According to rVV10, CaInI3 in P21/m, No. 11 (remark: without LO-TO splitting) has a highest Γ-point phonon frequency of 193 cm-1.